Simulation summary

| compound | symmetry | system | functional | result |
|---|---|---|---|---|
| CsGeF5 | Imma | - | HSE06 hybrid DFT | computed minimum vertical gap between the valence and conduction bands 7.93 eV; computed E_gap with SO coupling 7.90 eV |
| rhombohedral Ag6IF12 | R-3 | - | r2SCAN meta-GGA | magnetization M 0.05 Bohr magnetons per atom |
| AgIr(SO4)2 | C2/m | - | r2SCAN meta-GGA | hole effective mass along b 1.2 m_0; m*h,∥c 4.5 m_0 |
| orthorhombic Ca5Mg | Cmmm | - | r2SCAN meta-GGA | average net Bader charge per Ca atom 0.46 e; average net Bader charge per Mg atom -2.29 e |
| orthorhombic Ca2IrPdSn4 | Amm2 | 119Sn Mössbauer resonance | r2SCAN meta-GGA | average isomer shift relative to CaSnO3 or SnO2 1.93 mm/s |
| orthorhombic SrCuGa3 | Cmcm | - | r2SCAN meta-GGA | spectral position of the reflectivity minimum 420 nm; reflectance at the dip 49 % |
| cubic ReTcO6 | Fm-3m | - | r2SCAN meta-GGA | electronic density of states N(EF) with SO coupling 0.24 per eV per atom |
| Ag4Te3Se2 | C2/m | - | r2SCAN+rVV10 | density of states at the Fermi level 0.25 per eV per atom |
| hexagonal SrGaAsO | P6_3mc | - | HSE06 hybrid DFT | computed minimum vertical gap between the valence and conduction bands 2.15 eV; computed E_gap with SO coupling 2.05 eV |
| LiEuF3 | Pm-3m | - | r2SCAN meta-GGA | magnetic polarization J 1.46 T |
| KBaUCl6 | P-31c | - | r2SCAN+U | m(U) 2.72 μB |
| HfRhBi | F-43m | - | r2SCAN meta-GGA | single-crystal elastic constant C11 216 GPa; single-crystal elastic constant C12 100 GPa; single-crystal elastic constant C44 56.3 GPa |
| BaPb3I8 | R-3m | - | r2SCAN+rVV10 | ΔHf -1.03 eV per atom |
| Pb(SeH)Br | C2/m | - | r2SCAN+rVV10 | ΔHf -0.54 eV per atom |
| orthorhombic CsCdPuTe3 | Cmcm | - | r2SCAN+rVV10 | electron band mass 4.50 m_0 |
| C24H26Br2Si2 | P-1 | - | HSE06 hybrid DFT | computed minimum vertical gap between the valence and conduction bands 2.95 eV; computed E_gap with SO coupling 2.92 eV |
| monoclinic MgFe3P2 | C2/m | - | r2SCAN meta-GGA | average net Bader charge per Mg atom 1.67 e; average net Bader charge per Fe atom 0.22 e; average net Bader charge per P atom -1.17 e |
| rhombohedral Ga4Bi3As | R3m | - | r2SCAN+rVV10 | density of states at the Fermi level 0.069 per eV per atom |
| orthorhombic CsGdMnO3 | Cmcm | - | r2SCAN+U | first-neighbor distance r(Mn–O) 1.96 Å; first-neighbor distance r(Gd–O) 2.34 Å; first-neighbor distance r(Cs–O) 3.14 Å |
| monoclinic Na3CePu2S6 | C2/m | - | r2SCAN meta-GGA | me* (DOS) 9.7 m_0; electron effective density of states (Nc) at 300 K 7.6e+20 per cm³; energy difference from the first conduction band to the next with the same spin 0.01 eV; spin splitting between the conduction band edges 0.99 eV; valence-band density-of-states effective mass 17 m_0; effective density of states in the valence band at 300 K 1.8e+21 per cm³ |
| hcp Ir | - | - | r2SCAN meta-GGA | Re(ε) at 633 nm -7.1; imaginary part of the dielectric function at 633 nm 29 |
| tetragonal Gd2Si2O7 | P4_12_12 | - | r2SCAN meta-GGA | maximum spin moment within an atomic sphere 6.84 μB; average spin splitting in the highest 1 eV of occupied states 0.012 eV; mean spin-splitting energy over the first 1 eV of the unoccupied bands 0.003 eV; energy change from the most favourable altermagnetic order to the most favourable competing order 0.4 meV per magnetic atom |
| tetragonal SrMnF4 | I4/mcm | - | r2SCAN+U | energy above hull (E_hull) 47 meV/atom; density 4.17 g/cm³ |
| orthorhombic LaRh3Sb | Cmcm | - | r2SCAN meta-GGA | unscreened free-carrier plasma energy ħω_p 3.29 eV; lowest bare plasma energy over all polarisations 2.55 eV; lowest plasmon excitation energy 11.37 eV; solar absorptance at zero transmittance 42 %; visible light transmission (VLT) through a 10 nm film 23 %; energy width ΔE of the hyperbolic window 0.00 eV |